First-principles data

We ran DFT (r2SCAN) on ScZrIn (I4mm) and found that its C13 is 73.88 GPa, its C33 is 95.80 GPa, its C44 is 86.06 GPa, its ν (Hill average) is 0.291, its aggregate compressional wave velocity V_P is 4.745 km/s and its v_t (polycrystal) is 2.575 km/s.
We ran RPA@r²SCAN on CaOBr (C2/m) and found that its ΔE_f is -2.3 eV atom⁻¹.